Compound, System, Method, Remark, Molecular adsorption energy (negative if bound) [eV]
"TiN(111), with a full layer of O in the places of the next N, and H on one O in three, carrying the product of O-H* + Ru(tmm)(CO)3 → O-Ru(CO)3(tmm·H)*", "H2 adsorbed, 0.93 nm² cell", RPBE//r2SCAN+rVV10, not checked against measurements; the precursor's own reaction is doubtful; the reference surface relaxed to a lower form, 0.03